Simulation summary

Q: What does r2SCAN+rVV10 with HSE06 band edges give for a vacant Se site in CdZn3Se4 (P-4m2, No. 115) (at (0, 0.5, 0.14), Wyckoff 2g, synthesis conditions most conducive to this defect) (remark: further charges may be stable)?
A: The formation energy with Fermi level in mid gap is 1.42 eV.

Task: estimate the r2SCAN with HSE06 band edges result for Ag vacancy in BaAg2MgV2O8 (P-3) (remark: further charges may be stable).
Answer: unpaired electrons (charge 0) 1 and unpaired electrons (charge -1) 0.00